MnAgCsBr4 in P2_1/m
functional: r²SCAN+U+rVV10
hole mass (along b): 0.56 m_e